First-principles data

At the the study of doping limits (r2SCAN, against HSE06's band edges) level, ZrSn2O6 (space group P-31m) shows a n-type doping limit below the conduction-band bottom of 0.66 eV.

According to DFT-r2SCAN, a (11-20)-oriented Al2Ir3Ti surface (space group P-3m1, #164) has a surface energy of 1.70 J/m2.

At the RPBE level, a (10-11)-oriented Ru2BaO6 surface (space group P-31m, #162) shows an adsorption energy of O by RPBE of 2.09 eV.

At the r2SCANh level, ZrTi7C16O48 (space group P-1, #2) shows a formation energy of -2.01 eV/atom.